Simulation summary

compound  space group  case  method  remark  result
LaNiSi₂ (lanthanum nickel silicide)  R3̄m, No. 166  with the lattice vectors of SrNiSi₂  LDA (VWN)  -  density of states N(E) averaged over approximately E_F ± 0.2 eV 0.420 states/eV per atom; mean Fermi speed 5.437 10⁵ m/s
Ti₂V₂Ir intermetallic  I4/mmm, No. 139  -  GAM  -  density of states N(E) averaged over approximately E_F ± 0.2 eV 1.075 states/eV per atom
BeCdPb₂Bi₄ intermetallic  I4̄, No. 82  -  r2SCAN+SOC  -  density of states N(E) averaged over approximately E_F ± 0.2 eV 0.209 states/eV per atom
TaTiSi  I4/mmm  on the lattice of ZrTiSi  LDA (VWN)  -  density of states N(E) averaged over approximately E_F ± 0.2 eV 0.712 states/eV per atom
Heusler HfPd₂Sn  Fm3̄m, No. 225  (001)-plane biaxial strain: +1.6%  r2SCAN  -  density of states N(E) averaged over approximately E_F ± 0.2 eV 0.368 states/eV per atom; mean Fermi speed 5.453 10⁵ m/s; strain energy -0.822 meV atom⁻¹; half-trace of the in-plane stress tensor (compression negative) -0.232 GPa
LaCuO3  R-3c  -0.5% biaxial strain in the (10-10) plane  SCAN  -  density of states N(E) averaged over approximately E_F ± 0.2 eV 0.256 states/eV per atom
B19 VPt  -  -  r2SCAN  -  density of states N(E) averaged over approximately E_F ± 0.2 eV 0.965 states/eV per atom; mean Fermi speed 3.274 10⁵ m/s
Zr4AgSnC2  P-6m2  -  BEEF-vdW  -  density of states N(E) averaged over approximately E_F ± 0.2 eV 0.592 states/eV per atom
BaSrPdZn intermetallic  R3m, No. 160  -  r2SCAN  -  density of states N(E) averaged over approximately E_F ± 0.2 eV 0.661 states/eV per atom; isotropically averaged Drude plasma energy 2.842 eV; bare in-plane plasma frequency ω_p,ab 2.838 eV; free-carrier plasma energy in the c direction 2.849 eV; mean ρ_0 × λ over crystal directions 31.84 10⁻¹⁶ Ω m²; in-plane ρ_0 × λ (⊥ c) 31.94 10⁻¹⁶ Ω m²
V₃WSi₂C₂  P3m1, No. 156  with the lattice vectors of V₃WAl₂C₂  optB88-vdW  -  density of states N(E) averaged over approximately E_F ± 0.2 eV 0.837 states/eV per atom
Sr2IrCu  R3m  -  PBEsol+SOC  -  density of states N(E) averaged over approximately E_F ± 0.2 eV 0.534 states/eV per atom
Zr₂RuRh intermetallic  Fm3̄m, No. 225  -  PBEsol  -  density of states N(E) averaged over approximately E_F ± 0.2 eV 0.756 states/eV per atom; mean Fermi speed 3.913 10⁵ m/s; G_Hill 43.69 GPa; VRH Young's modulus 121.7 GPa; elastic stiffness constant C11 227.2 GPa; elastic stiffness constant C12 169.8 GPa
hcp Cd  -  3 GPa  HSE06  -  density of states N(E) averaged over approximately E_F ± 0.2 eV 0.182 states/eV per atom; mean Fermi speed 16.49 10⁵ m/s
TaMo5  P2/m  -  LDA (VWN)  -  density of states N(E) averaged over approximately E_F ± 0.2 eV 0.512 states/eV per atom
BaCuSn intermetallic  P6̄m2, No. 187  with the lattice vectors of BaAuSn  r2SCAN  doubtful: it relaxed to a cell whose proportions differ from the given one's by over 8%  density of states N(E) averaged over approximately E_F ± 0.2 eV 0.717 states/eV per atom; mean Fermi speed 4.052 10⁵ m/s
ZrAg₅ intermetallic  P4/mmm, No. 123  -  LDA  -  density of states N(E) averaged over approximately E_F ± 0.2 eV 0.476 states/eV per atom